Compound  Space group  Case  Method  Remark  Result  experimental value
an extra Ru atom in amorphous La2Hf2O7  -  mean over cells' lowest sites  HSE06 on r2SCAN geometries  not checked against measurements; a learned potential made the glass  transition level above valence band (+4/+2) 1.97 eV; transition level above valence band (+2/+1) 2.72 eV; transition level above valence band (+1/0) 3.09 eV; transition level above valence band (0/-1) 4.12 eV  -
GaAl<sub>7</sub>N<sub>8</sub>  #8  Ca<sub>Ga</sub> center, an ordered alloy  r2SCAN with HSE06 band edges + a polaron self-interaction correction  the host's gap may be too narrow; this method missed its lab check  transition level above valence band (0/-1) 1.42 eV; transition level below conduction band (0/-1) 3.81 eV  -
2H-MoTe2  P63/mmc  La on Mo's site  r2SCAN+rVV10 with HSE06 band edges  less sure for a partly filled d or f shell; a charge may not be stable; this method missed its lab check  transition level above valence band (-2/-3) 1.04 eV; transition level below conduction band (-2/-3) 0.15 eV  -
α-GaN  -  Ga<sub>i</sub>–Cd<sub>Ga</sub> center, in its lowest form at each charge  r²SCAN  not checked against measurements  transition level above valence band (+2/0) 2.17 eV; pressure coefficient of the transition level's height above the valence band (+2/0) 12 meV/GPa; pressure coefficient of the transition level's depth below the conduction band (+2/0) 23 meV/GPa  -
added Ni atom in a-Ta<sub>2</sub>O<sub>5</sub>  -  mean over cells' lowest sites  HSE06 on r2SCAN geometries  not checked against measurements; a learned potential made the glass  transition level above valence band (+3/+2) 0.79 eV; transition level above valence band (+2/+1) 3.65 eV; transition level above valence band (+1/0) 4.33 eV  -
4H-SiC  P63mc  S on C's site next to interstitial C, on the quasi-cubic site of C, net spin 1 μB at charge +3 and 0 μB at charge +2, in a metastable form at charge +2  DD-r2SCAN  the pair isn't bound at some charges  transition level above valence band (+3/+2) 0.87 eV; transition level below conduction band (+3/+2) 2.63 eV  -
wurtzite CdS  -  Li<sub>i</sub> center  DD-RSH-CAM + a hydrogenic model with r2SCAN's band mass  a lower state may be missing; this method missed its lab check  transition level above valence band (+1/0) 2.78 eV; transition level below conduction band (+1/0) 0.03 eV  CdS (P63mc): defect level below the conduction band = 28.6 meV (for Li, interstitial donor), defect level below the conduction band = 28 meV (for Li, donor, interstitial)
monoclinic Ga<sub>2</sub>O<sub>3</sub>  -  V<sub>O</sub>–C<sub>O</sub> center, on the O site with 4 Ga neighbours at a mean 2.01 Å and the O site with 3 Ga neighbours at a mean 1.87 Å, net spin 1 μB at charge -1 and 0 μB at charge -2, in a metastable form at charge -1  HSE  one charge is never the lowest (negative U)  transition level above valence band (-1/-2) 3.10 eV; transition level below conduction band (-1/-2) 1.11 eV  -
HfSiO<sub>4</sub>  #141  Mn<sub>Si</sub> center  HSE  less sure for a partly filled d or f shell; a charge may not be stable; the host's gap may be too narrow; this method missed its lab check  transition level above valence band (+2/+1) 0.10 eV; transition level below conduction band (+2/+1) 7.15 eV  -
zinc-blende GaSb  F-43m  Sr on Ga's site  r2SCAN+rVV10 with HSE06 band edges  an unsure finite-size correction; spin-orbit coupling matters here, and is left out; a charge may not be stable; this method missed its lab check  transition level above valence band (0/-1) 0.21 eV; transition level below conduction band (0/-1) 0.66 eV  -
low quartz (SiO<sub>2</sub>)  -  F<sub>i</sub>–N<sub>O</sub> center, net spin 1 μB at charge -1 and 0 μB at charge -2  HISS  it has rearranged away from the named sites; the pair isn't bound at some charges; this method missed its lab check  transition level above valence band (-1/-2) 5.54 eV; transition level below conduction band (-1/-2) 3.43 eV  -
C  Fd-3m  Mg on C's site next to O on C's site, in its lowest form at each charge  r²SCAN  the spin is unsure  transition level above valence band (0/-1) 1.78 eV; pressure coefficient of the transition level's height above the valence band (0/-1) 2 meV/GPa; pressure coefficient of the transition level's depth below the conduction band (0/-1) 3 meV/GPa  -
added Ga atom in a-LaAlO<sub>3</sub>  -  mean over cells' lowest sites  r²SCAN  not checked against measurements; a learned potential made the glass  transition level above valence band (+3/+1) 2.35 eV  -
cubic ZnS  -  Ag<sub>i</sub> center  DD-RSH-CAM  a lower state may be missing; less sure for a partly filled d or f shell; this method missed its lab check  transition level above valence band (+1/-1) 3.85 eV; transition level below conduction band (+1/-1) 0.24 eV  -
anatase TiO2  I41/amd  N on O's site, net spin 0 μB at charge +7 and 1 μB at charge +6  HISS  it has rearranged away from the named sites; the same atoms are lower as another defect; one charge is never the lowest (negative U); an unsure charge correction; this method missed its lab check  transition level above valence band (+7/+6) 2.33 eV; transition level below conduction band (+7/+6) 2.14 eV  -
beta-Si<sub>3</sub>N<sub>4</sub>  -  C<sub>N</sub>–B<sub>Si</sub> center, on the N site with 3 Si neighbours at a mean 1.73 Å, net spin 0 μB at charge 0 and 1 μB at charge -1  r²SCAN  this method missed its lab check  transition level above valence band (0/-1) 0.90 eV; transition level below conduction band (0/-1) 4.09 eV  -
extra tungsten atom in porous organosilicate glass (SiCOH) with a 2:3 methyl-to-Si ratio  -  mean over cells' lowest sites  r2SCAN+rVV10 on r2SCAN geometries  not checked against measurements; the glass is a bond-switching model  transition level above valence band (+2/+1) 1.35 eV; transition level above valence band (+1/0) 2.63 eV  -
2H-MoSe<sub>2</sub>  -  Fe<sub>Mo</sub> center  DD-RSH-CAM  less sure for a partly filled d or f shell; a charge may not be stable; this method missed its lab check  transition level above valence band (-2/-4) 1.17 eV; transition level below conduction band (-2/-4) 0.21 eV  -
ferroelectric LiNbO<sub>3</sub>  -  Pt<sub>Li</sub> center  G₀W₀@r2SCAN + r2SCAN relaxation energies  spin-orbit coupling matters here, and is left out; less sure for a partly filled d or f shell; the host's gap is unsure; not converged with the cell's size; not checked against measurements  transition level above valence band (+3/+1) 3.42 eV; transition level above valence band (+1/-1) 3.50 eV  -
Al<sub>8</sub>SbAs<sub>7</sub>  #216  Mn<sub>i</sub> center, an ordered alloy  DD-RSH-CAM  a lower state may be missing; a less sure level; may be too deep; less sure for a partly filled d or f shell; this method missed its lab check  transition level above valence band (+2/+1) 1.41 eV; transition level below conduction band (+2/+1) 0.37 eV  -
Y<sub>3</sub>Al<sub>5</sub>O<sub>12</sub> garnet  -  Fe<sub>Y</sub> center  DD-RSH-CAM  less sure for a partly filled d or f shell; the host's gap may be too wide; this method missed its lab check  transition level above valence band (+1/0) 2.02 eV; transition level below conduction band (+1/0) 6.06 eV; transition level above valence band (0/-1) 4.52 eV; transition level below conduction band (0/-1) 3.56 eV  -
interstitial Cl inside the layer in free-standing monolayer ZrNCl (β)  -  -  dielectric-dependent range-separated hybrid r2SCAN  the same atoms are lower as another defect; its charges may be different centres; such values missed their lab check  transition level above valence band (+2/+1) 0.63 eV; transition level below conduction band (+2/+1) 3.25 eV; transition level relative to the vacuum level (+2/+1) -7.33 eV; transition level above valence band (+1/0) 2.29 eV; transition level below conduction band (+1/0) 1.60 eV; transition level relative to the vacuum level (+1/0) -5.68 eV  -
HfZrO<sub>4</sub>  #4  Re<sub>Zr</sub> center, an ordered alloy  DD-RSH-CAM  spin-orbit coupling matters here, and is left out; less sure for a partly filled d or f shell  transition level above valence band (+1/0) 3.37 eV; transition level below conduction band (+1/0) 3.35 eV; transition level above valence band (0/-1) 5.14 eV; transition level below conduction band (0/-1) 1.58 eV; transition level above valence band (-1/-4) 5.62 eV; transition level below conduction band (-1/-4) 1.10 eV  -
vanadium-for-zirconium substitution in an isolated 1T-phase ZrSe<sub>2</sub> monolayer  -  -  dielectric-dependent range-separated hybrid r2SCAN  depends on the cell's size; a charge is only barely stable; such values missed their lab check  transition level above valence band (+2/0) 0.03 eV; transition level below conduction band (+2/0) 1.79 eV; transition level relative to the vacuum level (+2/0) -6.46 eV  -
Ge<sub>4</sub>Se<sub>3</sub>S  #2  Bi<sub>Ge</sub> center, an ordered alloy, on the 2i site with 1 S + 2 Se neighbours at a mean 2.53 Å  DD-RSH-CAM  spin-orbit coupling matters here, and is left out; this method missed its lab check  transition level above valence band (+1/-1) 1.15 eV; transition level below conduction band (+1/-1) 0.26 eV  -
diamond cubic Si  -  F<sub>i</sub>–Sn<sub>Si</sub> center, net spin 1 μB at charge 0 and 0 μB at charge -1, in a metastable form at charge 0  r²SCAN  one charge is never the lowest (negative U); this method missed its lab check  transition level above valence band (0/-1) 0.11 eV; transition level below conduction band (0/-1) 0.66 eV  -
alpha-Al<sub>2</sub>O<sub>3</sub>  -  As<sub>O</sub> center, net spin 0 μB at charge +5 and 1 μB at charge +4  r²SCAN  it has rearranged away from the named sites; an unsure charge correction; this method missed its lab check  transition level above valence band (+5/+4) 1.39 eV; transition level below conduction band (+5/+4) 5.76 eV  -
Si<sub>2</sub>N<sub>2</sub>O  #36  O<sub>N</sub> center, net spin 1 μB at charge 0 and 0 μB at charge -1, in a metastable form at charge -1  HISS  one charge is never the lowest (negative U); this method missed its lab check  transition level above valence band (0/-1) 5.15 eV; transition level below conduction band (0/-1) 2.28 eV  -
Fe_W+O_Se complex, two substituents on neighbouring sites, in isolated free-standing monolayer 2H-WSe<sub>2</sub>  -  -  rev-vdW-DF2  such values missed their lab check  transition level above valence band (0/-1) 1.23 eV; transition level below conduction band (0/-1) 0.37 eV; transition level relative to the vacuum level (0/-1) -4.09 eV; transition level above valence band (-1/-2) 2.04 eV; transition level below conduction band (-1/-2) -0.44 eV; transition level relative to the vacuum level (-1/-2) -3.27 eV  -
2H-WS<sub>2</sub>  -  H<sub>i</sub> center, net spin 1 μB at charge 0 and 0 μB at charge -1  r²SCAN  this method missed its lab check  transition level above valence band (0/-1) 0.89 eV; transition level below conduction band (0/-1) 0.20 eV  -
added Ir atom in a-GeS<sub>2</sub>  -  mean over cells' lowest sites  r2SCAN+rVV10 on r2SCAN geometries  not checked against measurements; a learned potential made the glass; the guest binds to a flaw of the glass in some cells  transition level above valence band (+1/0) 0.33 eV; transition level above valence band (0/-1) 0.64 eV  -
GaAl3P4  P-43m  interstitial Mo, an ordered alloy  r2SCAN with HSE06 band edges  a lower state may be missing; less sure for a partly filled d or f shell; a charge may not be stable; an unsure finite-size correction  transition level above valence band (+3/+2) 0.05 eV; transition level below conduction band (+3/+2) 2.25 eV  -